First-principles data

[r²SCAN] Mg7Pd2Zn2 (space group #12): partial DOS of Pd 4d states at EF per eV and Pd atom = 0.089, partial DOS of Zn 3d states at EF per eV and Zn atom = 0.004